Calculated properties

The recoil ejection of N from the surface of rearranged form of bare β-Si3N4(0001) (N atom 0.46 Å below the topmost atom, with 3 N-Si bonds to the surface, 11.79 eV recoil along the outward surface normal, 1.50 nm² cell, 0 K, single trajectory) was studied in r2SCAN molecular dynamics, where its atomic-sphere magnetic moment of the N at t = 67.49 fs equals 1.88 μ_B.